First-principles data

Compound; Space group; Functional; Formation energy [eV/atom]; expt.
CuBe2CrO4; P-3m1; r²SCAN+U; -2.37; -
Ca2OCl2; Ibam, orthorhombic; DFT (r2SCAN); -2.91; -
CsMnH3; P6_3/mmc, hexagonal; DFT (r2SCAN); -0.19; -
NaNbO3; Pc; DFT (PBEsol); -2.56; NaNbO3 (orthorhombic, Pbcm): formation enthalpy -1287 kJ/mol (298 K)